Calculated properties

formula  symmetry  case  functional  remark  result  experiment
Hf3SSe2Te3  P3m1, #156  -4.5% biaxial strain in the (0001) plane, other dimensions held  optB86b-vdW  -  calculated band gap 0.0 eV  -
Ga2In2N3As  Pmm2, #25  -  hybrid DFT (HSE06)  -  volume 16 Å³ per atom  -
intermetallic TiTaNbAl9  Fmm2, #42  -  DFT (r2SCAN)  -  resistivity at 300 K 22 μΩ cm  -
intermetallic Ta2AgPdAl2  C2/m, #12  -  SevenNet-l3i5 (machine-learned potential)  -  lowest optical phonon at the zone centre (negative if imaginary) 41.36 cm⁻¹  -
In3CuSb2Te2  P-4m2, #115  -  HISS  -  volume 32 Å³ per atom  -
Zr2HfSe3Te3  P3m1, #156  at 4.5 GPa  HSEsol  -  density of states within about 0.2 eV of the Fermi level 0.171 states/eV per atom  -
intermetallic Ca4Cu3AuGa2  Cm, #8  +2% biaxial strain in the (001) plane  DFT (r2SCAN)  -  density of states within about 0.2 eV of the Fermi level 0.465 states/eV per atom; energy relative to the unstrained cell 6.056 meV/atom; mean in-plane stress, positive in tension 2.200 GPa  -
zinc-blende ZnS  F-43m  -1% uniaxial strain along [001]  PBEsol on HSE06 bands + spin-orbit coupling  -  electron mobility at 300 K (mean over directions) 446.3 cm²/(V s); electron mobility at 300 K (along the stress) 443.7 cm²/(V s); electron mobility at 300 K (across the stress, on average) 447.7 cm²/(V s); hole mobility at 300 K (mean over directions) 47.76 cm²/(V s); hole mobility at 300 K (along the stress) 51.38 cm²/(V s); hole mobility at 300 K (across the stress, on average) 45.95 cm²/(V s)  unstrained ZnS (zincblende, F-43m): electron mobility = 0.014 m²/(V s) (293 K); unstrained ZnS (β, zincblende, F-43m): hole mobility = 10 cm²/(V s)
intermetallic CdCuAg4  C2/m, #12  -  DFT (PBEsol)  without LO-TO splitting  highest zone-center phonon frequency 185 cm⁻¹  -
La2CuAl3  P3m1  -  MACE-MPA-0 (machine-learned potential)  -  elastic constant C44 41.04 GPa; Poisson's ratio (Hill average) 0.222; longitudinal speed of sound in a polycrystal 4.449 km/s; transverse speed of sound in a polycrystal 2.659 km/s; elastic Debye temperature 306.9 K  -
zirconium titanium tin sulfide ZrTiSnS6  P3m1, #156  -1% uniaxial strain along [11-20]  r2SCAN+D3(BJ)  -  mean transverse strain 0.217 %  -
niobium vanadium sulfide Nb3VS10  Pm, #6  -  DFT (r2SCAN)  doubtful: it includes the strain energy of another functional's geometry  formation energy -0.8 eV per atom  -